First-principles data

[HISS] La6GeSe5 (space group C2/m, No. 12): calculated bandgap = 0.00 eV